Calculated properties

crystal & space group & system & theory & remark & theoretical bandgap energy [eV] \\
\hline
CsPbI2Cl & Pmn21 & - & r2SCAN0 & - & 4.40 \\
VMoFe2 & P4/mmm & (110) surface plane, 5.8 Å film & SCAN+rVV10 & doubtful & 0.00 \\
Mg2NiO3 & P-3m1 & (11-20) surface plane, 4.5 Å film & HISS & doubtful: the run may have ended in a false, metastable or unconverged electronic or spin state & 0.98 \\
Fe8Sn & I4/mmm & (100) surface plane, 11.3 Å film & HSE & - & 0.00 \\
Fe4Co3Pd & I4/mmm & (100) surface plane, 7.7 Å film & r²SCAN & - & 0.00 \\
Al5InGa2Te2Se6 & Pm & - & SCAN+rVV10 & - & 0.77 \\
Zr6Al2P & P-62m & - & HISS & - & 0.00 \\
In3AlN2As2 & Cm & (010) surface, 9.1 Å film & HSE & - & 0.47 \\
Pd2Au6Al & - & (100) film, about 14 Å thick (on the ordered crystal's own axes), with Ag for the outermost Au & HISS+SOC & - & 0.00 \\
YGaI & P-3m1 & - & DFT-LDA & - & 0.00 \\
Zr3PtCu2Al3 & P-62m & (10-10) surface plane, 5.7 Å film & HSE & - & 0.00 \\
W7Mo5 & C2/m & - & HSE12s & - & 0.00 \\
ScRh2Si & I4/mmm & (100) surface plane, 4.1 Å film & HSE & - & 0.00 \\
YIr2P2 & - & (100) film, about 8 Å thick (on the ordered crystal's own axes), with Pt for the outermost Ir & GGA-PBEsol & - & 0.00 \\
Cs2TlSb & P21/m & (010) surface, 4.7 Å film & HSE & - & 1.68 \\
Zn8S2TeSe5 & Pm & - & HSE & - & 1.91 \\